Calculated properties

- Mn4Pt2Pd2CoNi3 (I4mm): DFT-r2SCAN calculated energy band gap 0.00 eV
- Ge2Bi2Te5 (P1): PBE0 calculated energy band gap 1.05 eV
- Au3AgIn4 (R3): DFT-PBEsol calculated energy band gap 0.00 eV
- BAlPSb (I212121): WC calculated energy band gap 0.23 eV
- Hf4N3 (C2/m), -3% biaxial strain parallel to (001): r2SCAN+D3(BJ)-ATM calculated energy band gap 0.00 eV
- Ag2CuAu9 (C2/m), -0.75% biaxial strain parallel to (100): DFT-HSE06 calculated energy band gap 0.00 eV
- CuNCO (Pm): DFT-HSE06 calculated energy band gap 2.23 eV
- W2Ti2STe7 (P3m1): DFT-HSE06 calculated energy band gap 0.00 eV
- Li2Ba2SbBi (P-6m2), +1.5% shear strain between [0001] and [11-20]: DFT-HSE06 calculated energy band gap 1.19 eV
- Rh5Cu (P-3m1): DFT-PBEsol calculated energy band gap 0.00 eV
- IrPd7 (Fm-3m): DFT-HSE06 calculated energy band gap 0.00 eV
- Hf5Al2N3 (R-3m), +0.5% uniaxial strain along [11-20]: DFT-HSE06 calculated energy band gap 0.00 eV